gaseous Fe(acac), name: (acetylacetonato)iron by ωB97M-V//ωB97X-D3(BJ) (remark: a ground state's spin is unsure) -> cation relaxation energy (E_relaxed − E_neutral geometry) -0.36 eV
gaseous Ag(CO), name: carbonylsilver by ωB97M-V//ωB97X-D3(BJ) -> cation relaxation energy (E_relaxed − E_neutral geometry) -0.52 eV, change in anion energy upon optimization from the neutral structure to loosely bound fragments -0.18 eV
gaseous SeS2, name: selenium disulfide by ωB97M-V//ωB97X-D3(BJ) (remark: spin-contaminated) -> energy of the optimised, rearranged cation relative to the vertically ionised molecule -1.03 eV, energy change of the anion on relaxation from the neutral geometry -0.11 eV
gaseous InHI2, name: hydridodiiodoindium by ωB97M-V//ωB97X-D3(BJ) -> cation relaxation energy (E_relaxed − E_neutral geometry) -0.61 eV, energy change of the anion on relaxation from the neutral geometry -1.20 eV
gaseous BH(NMe2)2, name: bis(dimethylamino)borane by ωB97M-V//ωB97X-D3(BJ) -> cation relaxation energy (E_relaxed − E_neutral geometry) -0.08 eV
gaseous CHF2CF2CHF2, name: 1,1,2,2,3,3-hexafluoropropane by ωB97M-V//ωB97X-D3(BJ) -> cation relaxation energy (E_relaxed − E_neutral geometry) -1.02 eV
gaseous CoCp(OH2), name: aqua(cyclopentadienyl)cobalt by ωB97M-V//ωB97X-D3(BJ) -> cation relaxation energy (E_relaxed − E_neutral geometry) -0.17 eV, ΔE_relax of the anion (neutral geometry → rearranged minimum) -1.20 eV
gaseous TaCl3(OiPr), name: trichloro(isopropoxo)tantalum by ωB97M-V//ωB97X-D3(BJ) -> cation relaxation energy (E_relaxed − E_neutral geometry) -0.86 eV
gaseous SiMe3(OMe), name: methoxytrimethylsilane by ωB97M-V//ωB97X-D3(BJ) -> cation relaxation energy (E_relaxed − E_neutral geometry) -0.54 eV
gaseous NbOCl, name: chlorooxoniobium by ωB97M-V//ωB97X-D3(BJ) -> cation relaxation energy (E_relaxed − E_neutral geometry) -0.15 eV, energy change of the anion on relaxation from the neutral geometry -0.19 eV
gaseous Ti(allyl)Cl3, name: (allyl)trichlorotitanium by ωB97M-V//ωB97X-D3(BJ) -> energy of the optimised, rearranged cation relative to the vertically ionised molecule -0.80 eV, energy change of the anion on relaxation from the neutral geometry -0.44 eV
gaseous MoO(OMe), name: methoxooxomolybdenum by ωB97M-V//ωB97X-D3(BJ) -> cation relaxation energy (E_relaxed − E_neutral geometry) -0.15 eV, energy change of the anion on relaxation from the neutral geometry -0.05 eV
gaseous GaMe(O2CH), name: (formato)(methyl)gallium by ωB97M-V//ωB97X-D3(BJ) -> cation relaxation energy (E_relaxed − E_neutral geometry) -1.26 eV, energy change of the anion on relaxation from the neutral geometry -0.59 eV
gaseous TaOCl2, name: dichlorooxotantalum by ωB97M-V//ωB97X-D3(BJ) -> cation relaxation energy (E_relaxed − E_neutral geometry) -0.44 eV, energy change of the anion on relaxation from the neutral geometry -0.05 eV
gaseous AsH(NHMe)2, name: bis(methylamino)arsine by ωB97M-V//ωB97X-D3(BJ) -> cation relaxation energy (E_relaxed − E_neutral geometry) -0.66 eV
gaseous Fe(acac)2, name: bis(acetylacetonato)iron by ωB97M-V//ωB97X-D3(BJ) -> cation relaxation energy (E_relaxed − E_neutral geometry) -0.43 eV